BaIr2Sn4 [Pnma, No. 62], 119Sn Mössbauer spectrum
functional: DFT (r2SCAN)
mean isomer shift against CaSnO3 or SnO2: 1.95 mm/s